Simulation summary

## a-InGaZnO4 obtained at a quenching rate of 270 K ps⁻¹, In atom (bonded to 5 O at 2.10 to 2.20 Å), sample 1, generated by quenching, no defect introduced
HSE06 on r2SCAN geometries results
remark: such values missed their lab check, which had only other elements; a learned potential made the glass
¹¹⁵In quadrupolar coupling constant C_Q: 248 MHz